With r2SCAN meta-GGA, we obtain for a ScNiRu(101) slab in Imma, No. 74 (no spin) a work function φ of 3.0 eV. Calculations on a HfPd$_{5}$(13$\bar{1}$) slab in C2/m, No. 12 with r2SCAN+rVV10 yield a work function φ of 4.7 eV. With r2SCAN meta-GGA, we obtain for a FeCo$_{3}$Ni$_{3}$(21$\bar{3}$1) slab in P6$_{3}$/m, No. 176 a work function φ of 4.8 eV. Calculations on a ThIr$_{2}$Si$_{2}$(103) slab in I4/mmm, No. 139 with r2SCAN meta-GGA yield a work function φ of 4.0 eV. Calculations on the (100) surface of FeRh6Al3 in P21/m with r2SCAN meta-GGA yield a work function φ of 4.4 eV. Calculations on the (201) surface of ScNb2Si2 in P4/mbm with r2SCAN meta-GGA yield a work function φ of 4.1 eV. With r2SCAN meta-GGA, we obtain for a WIr$_{2}$(310) slab in Cmcm, No. 63 a work function φ of 4.9 eV. With r2SCAN meta-GGA, we obtain for a Fe$_{4}$Co(110) slab in I4/m, No. 87 a work function φ of 4.0 eV. With r2SCAN meta-GGA, we obtain for the (101̄6) face of intermetallic DyPt₂In in P6₃/mmc, hexagonal a work function φ of 3.6 eV. Calculations on a Pt$_{2}$Al$_{3}$(11$\bar{2}$0) slab in P$\bar{3}$m1, No. 164 with r2SCAN+rVV10 yield a work function φ of 4.9 eV. Calculations on an A15 Ta$_{3}$Sn(100) slab with r2SCAN meta-GGA yield a work function φ of 4.0 eV. With r2SCAN+rVV10, we obtain for the (11-20) surface of hcp Hf in P63/mmc a work function φ of 3.2 eV. Experiment gives Hf (P63/mmc) a work function of 3.65 eV (polycrystal, preferred literature value). With r2SCAN meta-GGA, we obtain for a MgZr$_{4}$O$_{4}$N(310) slab in I4/m, No. 87 a work function φ of 2.6 eV. Calculations on the (100) surface of Cs5Bi4 in C2/m with r2SCAN+rVV10 yield a work function φ of 1.9 eV. Calculations on an In$_{5}$Sn$_{2}$Bi$_{5}$(10$\bar{1}$) slab in C2/m, No. 12 with RPBE yield a work function φ of 3.9 eV. Calculations on a ZrGaGe(116) slab in I4$_{1}$/amd, No. 141 with r2SCAN meta-GGA yield a work function φ of 4.0 eV. Calculations on a Sr$_{3}$CrN$_{3}$(10$\bar{1}$2) slab in P6$_{3}$/m, No. 176 (no spin) with r2SCAN meta-GGA yield a work function φ of 2.4 eV. With DFT (PBEsol), we obtain for a Zr$_{6}$As$_{2}$O(20$\bar{1}$) slab in C2/m, No. 12 a work function φ of 3.5 eV. With r2SCAN meta-GGA, we obtain for a Cu$_{8}$Ge$_{3}$(31$\bar{2}$) slab in C2/m, No. 12 a work function φ of 4.8 eV. With r2SCAN meta-GGA, we obtain for the (201) surface of ErNiGe in Pnma (no spin) a work function φ of 3.6 eV. Calculations on the (0001) surface of SrPd2In in P63/mmc with r2SCAN meta-GGA yield a work function φ of 2.1 eV. With r2SCAN meta-GGA, we obtain for the (111) surface of MgCd in Pmma a work function φ of 3.9 eV. With r2SCAN meta-GGA, we obtain for an A15 Ta$_{3}$Au(221) slab a work function φ of 4.0 eV. With r2SCAN meta-GGA, we obtain for a Heusler Fe$_{2}$CrAl(110) slab a work function φ of 4.7 eV. Calculations on a ZrRh(151) slab in Cmcm, No. 63 with r2SCAN meta-GGA yield a work function φ of 3.8 eV. Calculations on a SrRuGe(001) slab in P4/nmm, No. 129 with r2SCAN meta-GGA yield a work function φ of 2.4 eV. With r2SCAN meta-GGA, we obtain for the (201) surface of Hf3Zr2N4 in C2/m a work function φ of 3.1 eV. With DFT (PBEsol), we obtain for a Ca$_{5}$Si$_{3}$(001) slab in I4/mcm, No. 140 a work function φ of 3.8 eV. With r2SCAN meta-GGA, we obtain for the (112) surface of Ni5GeSi in P4/mmm (no spin) a work function φ of 5.0 eV. With r2SCAN meta-GGA, we obtain for a CaPd$_{4}$P$_{3}$(113) slab in P4/mmm, No. 123 a work function φ of 4.0 eV. With r2SCAN+rVV10, we obtain for a La$_{2}$YO$_{3}$(10$\bar{1}$3) slab in P$\bar{3}$m1, No. 164 a work function φ of 2.9 eV. Calculations on a ZrAsS(011) slab in Immm, No. 71 with r2SCAN+rVV10 yield a work function φ of 5.0 eV.